A Ga atom (bonded to 4 O; 3.42 Å from the defect) at an O vacancy (charge 0; the missing O was bonded to 2 In and 1 Ga; nearest metals Ga at 1.9 Å, In at 1.9 Å, In at 2.4 Å, Zn at 3.3 Å and Zn at 3.4 Å) in low-density a-InGaZnO$_{4}$ (ρ = 4.75 g/cm³) was studied in LAK on r2SCAN geometries (remark: such values missed their lab check; a learned potential made the glass; the structure isn't a minimum in HSE06; the sign means little, as η is near 1), where its quadrupole coupling C_Q of ⁷¹Ga equals 11.8 MHz.